How well do first-principles methods describe RbMo3S3 (P63/m)?

Lattice constant a. Calculations give 9.097 Å with r2SCAN. Experiment gives 8.959 Å (Tl2Mo6Se6 type, powder, X-ray diffraction) and 8.96 Å.

Lattice constant c. Calculations give 4.425 Å with r2SCAN. Measurements give 4.41 Å and 4.411 Å (Tl2Mo6Se6 type, powder, X-ray diffraction).